First-principles data

Ag1 Ge2 La1 Mn1 (No. 119) was studied in r²SCAN, where its lanthanum 5d occupation number per atom equals 2.2, its La 5d-band center vs. E<sub>F</sub> (occupied states) equals -2.66 eV, its lanthanum 4f occupation number per atom equals 0.2, its La 4f-band center vs. E<sub>F</sub> (occupied states) equals -1.79 eV, its manganese 3d occupation number per atom equals 5.5 and its Mn 3d-band center vs. E<sub>F</sub> (occupied states) equals -3.40 eV.
Within r²SCAN, NiCo2Te4 (C2/m) is found to have a tellurium 5p occupation number per atom of 4.2 and a Te 5p-band center vs. E<sub>F</sub> (occupied states) of -3.98 eV.
Co1 Ir8 Ni2 (No. 12) was studied in r²SCAN, where its cobalt 3d occupation number per atom equals 7.6, its Co 3d-band center vs. E<sub>F</sub> (occupied states) equals -2.79 eV, its nickel 3d occupation number per atom equals 8.8, its Ni 3d-band center vs. E<sub>F</sub> (occupied states) equals -2.10 eV, its iridium 5d occupation number per atom equals 7.9 and its Ir 5d-band center vs. E<sub>F</sub> (occupied states) equals -3.85 eV.
Ca1 Ni2 Zn10 (No. 69) was studied in r²SCAN, where its nickel 3d occupation number per atom equals 9.1, its Ni 3d-band center vs. E<sub>F</sub> (occupied states) equals -1.82 eV, its zinc 3d occupation number per atom equals 10 and its Zn 3d-band center vs. E<sub>F</sub> (occupied states) equals -7.66 eV.
Within r2SCAN+rVV10, C<sub>10</sub>H<sub>10</sub>N<sub>4</sub>PtS<sub>4</sub> (No. 2) is found to have a platinum 5d occupation number per atom of 8.6, a platinum 5d band centre (filled states only, valence band top at zero) of -3.22 eV, a carbon 2p occupation number per atom of 2.5, a carbon 2p band centre (filled states only, valence band top at zero) of -6.70 eV, a nitrogen 2p occupation number per atom of 3.2 and a nitrogen 2p band centre (filled states only, valence band top at zero) of -5.49 eV.
Hf1 P5 Y4 (No. 139) was studied in r²SCAN, where its yttrium 4d occupation number per atom equals 2.0, its hafnium 5d occupation number per atom equals 2.8, its phosphorus 3p occupation number per atom equals 4.0 and its P 3p-band center vs. E<sub>F</sub> (occupied states) equals -3.02 eV.
Nb2 Si2 V1 (No. 127) was studied in r²SCAN, where its niobium 4d occupation number per atom equals 4.5, its Nb 4d-band center vs. E<sub>F</sub> (occupied states) equals -2.83 eV, its vanadium 3d occupation number per atom equals 3.9, its V 3d-band center vs. E<sub>F</sub> (occupied states) equals -1.81 eV, its silicon 3p occupation number per atom equals 2.8 and its Si 3p-band center vs. E<sub>F</sub> (occupied states) equals -4.09 eV.
B2 P1 Rh5 Sc2 (No. 127) was studied in r²SCAN, where its phosphorus 3p occupation number per atom equals 3.5 and its P 3p-band center vs. E<sub>F</sub> (occupied states) equals -5.19 eV.
Within r²SCAN, Sr2Pd3PtSi4 (P-4m2) is found to have a palladium 4d occupation number per atom of 9.3, a Pd 4d-band center vs. E<sub>F</sub> (occupied states) of -3.95 eV, a platinum 5d occupation number per atom of 9.0, a Pt 5d-band center vs. E<sub>F</sub> (occupied states) of -4.09 eV, a silicon 3p occupation number per atom of 3.0 and a Si 3p-band center vs. E<sub>F</sub> (occupied states) of -3.32 eV.
cubic PbMnO<sub>3</sub> was studied in r2SCAN+U, where its oxygen 2p occupation number per atom equals 4.9 and its O 2p-band center vs. E<sub>F</sub> (occupied states) equals -2.97 eV.
Cr4 In1 Na1 S8 (No. 216) was studied in r²SCAN, where its indium 5s occupation number per atom equals 1.0, its indium 5s band centre (filled states only, valence band top at zero) equals -6.55 eV, its indium 5p occupation number per atom equals 1.5, its chromium 3d occupation number per atom equals 4.7, its chromium 3d band centre (filled states only, valence band top at zero) equals -1.82 eV and its sulfur 3p occupation number per atom equals 4.7.
LiNiGaF6 (P42nm) was studied in r2SCAN+U, where its nickel 3d occupation number per atom equals 8.1, its nickel 3d band centre (filled states only, valence band top at zero) equals -1.33 eV, its gallium 4s occupation number per atom equals 0.4, its gallium 4s band centre (filled states only, valence band top at zero) equals -6.16 eV, its gallium 4p occupation number per atom equals 0.5 and its gallium 4p band centre (filled states only, valence band top at zero) equals -4.18 eV.